First-principles data

According to RS-DDH, TeO2 (space group Pmc21) has an onset of strong absorption (10 per μm) of 5.171 eV, a reflectance at 589 nm of 13.14 %, a refractive index at 589 nm of 2.137, an extinction coefficient at 589 nm of 0.000, a refractive index at 193 nm of 2.807 and an extinction coefficient at 193 nm of 1.298. When TeO2 (amorphous) is measured, the refractive index is 2.2 (at 589 nm).
At the r2SCAN meta-GGA level, Lu3ScIn2F14 (space group Imm2) shows an onset of strong absorption (10 per μm) of 4.832 eV, a reflectance at 589 nm of 6.536 %, a refractive index at 589 nm of 1.687, an extinction coefficient at 589 nm of 0.000, a refractive index at 193 nm of 1.125 and an extinction coefficient at 193 nm of 0.600.
According to r2SCAN meta-GGA, Mg3ZnHf4N8 (space group C2) has an onset of strong absorption (10 per μm) of 3.957 eV, a reflectance at 589 nm of 18.31 %, a refractive index at 589 nm of 2.496, an extinction coefficient at 589 nm of 0.000, a refractive index at 193 nm of 2.699 and an extinction coefficient at 193 nm of 1.740.
At the rev-vdW-DF2 level, La2Bi2O4I3Br (space group I4mm) shows an onset of strong absorption (10 per μm) of 3.015 eV, a reflectance at 589 nm of 24.09 %, a refractive index at 589 nm of 2.921, an extinction coefficient at 589 nm of 0.128, a refractive index at 193 nm of 1.669 and an extinction coefficient at 193 nm of 1.501.
According to HSE06 hybrid DFT, K2LiAgTiS4 (space group P1) has an onset of strong absorption (10 per μm) of 3.268 eV, a reflectance at 589 nm of 16.08 %, a refractive index at 589 nm of 2.337, an extinction coefficient at 589 nm of 0.058, a refractive index at 193 nm of 2.012 and an extinction coefficient at 193 nm of 1.070.
According to GGA-PBEsol, sulfur on the oxygen site (SO) (next to 2 H and 1 Se) in CaH4SeO6 (space group C2/c) (substitution level 1/12) has an onset of strong absorption (10 per μm) of 4.497 eV, a reflectance at 589 nm of 9.583 %, a refractive index at 589 nm of 1.897, an extinction coefficient at 589 nm of 0.000, a refractive index at 193 nm of 1.964 and an extinction coefficient at 193 nm of 0.530.
At the TASK level, Ga6N5P (space group R3) shows an onset of strong absorption (10 per μm) of 4.303 eV, a reflectance at 589 nm of 18.33 %, a refractive index at 589 nm of 2.498, an extinction coefficient at 589 nm of 0.003, a refractive index at 193 nm of 2.720 and an extinction coefficient at 193 nm of 1.277.
At the B1WC level, CsKAs2F8 (space group C2) shows an onset of strong absorption (10 per μm) of 6.432 eV, a reflectance at 589 nm of 4.023 %, a refractive index at 589 nm of 1.502, an extinction coefficient at 589 nm of 0.000, a refractive index at 193 nm of 1.855 and an extinction coefficient at 193 nm of 0.141.
At the r2SCAN meta-GGA level, SnSiC4N8 (space group P-43m) shows an onset of strong absorption (10 per μm) of 5.168 eV, a reflectance at 589 nm of 5.606 %, a refractive index at 589 nm of 1.620, an extinction coefficient at 589 nm of 0.000, a refractive index at 193 nm of 1.886 and an extinction coefficient at 193 nm of 1.245.
At the TASK level, InGaAlAsSb2 (space group P1) shows an onset of strong absorption (10 per μm) of 2.239 eV, a reflectance at 589 nm of 34.10 %, a refractive index at 589 nm of 3.783, an extinction coefficient at 589 nm of 0.292, a refractive index at 193 nm of 1.312 and an extinction coefficient at 193 nm of 2.567.
According to PBE0, Sb2SSe2 (space group C2/m) has an onset of strong absorption (10 per μm) of 1.815 eV, a reflectance at 589 nm of 48.43 %, a refractive index at 589 nm of 5.389, an extinction coefficient at 589 nm of 0.990, a refractive index at 193 nm of 0.699 and an extinction coefficient at 193 nm of 2.177.
According to HSE06 hybrid DFT, Be8SeO7 (space group P3m1) has an onset of strong absorption (10 per μm) of 7.317 eV, a reflectance at 589 nm of 8.790 %, a refractive index at 589 nm of 1.843, an extinction coefficient at 589 nm of 0.000, a refractive index at 193 nm of 2.151 and an extinction coefficient at 193 nm of 0.010.
At the MS0 level, wurtz-stannite Ag2HgGeS4 (space group Pmn21) shows an onset of strong absorption (10 per μm) of 2.281 eV, a reflectance at 589 nm of 24.57 %, a refractive index at 589 nm of 2.916, an extinction coefficient at 589 nm of 0.358, a refractive index at 193 nm of 2.221 and an extinction coefficient at 193 nm of 1.350.
According to TASK, ZnAs2 (space group Pna21) has an onset of strong absorption (10 per μm) of 2.383 eV, a reflectance at 589 nm of 31.70 %, a refractive index at 589 nm of 3.577, an extinction coefficient at 589 nm of 0.033, a refractive index at 193 nm of 2.071 and an extinction coefficient at 193 nm of 2.510.
According to evGW0@PBEsol, GeSeTe (space group I212121) has an onset of strong absorption (10 per μm) of 2.136 eV, a reflectance at 589 nm of 39.89 %, a refractive index at 589 nm of 4.396, an extinction coefficient at 589 nm of 0.371, a refractive index at 193 nm of 1.857 and an extinction coefficient at 193 nm of 2.228.
According to r2SCAN meta-GGA, ScTaO4 (space group Pnc2) has an onset of strong absorption (10 per μm) of 4.669 eV, a reflectance at 589 nm of 15.05 %, a refractive index at 589 nm of 2.268, an extinction coefficient at 589 nm of 0.000, a refractive index at 193 nm of 2.406 and an extinction coefficient at 193 nm of 1.651.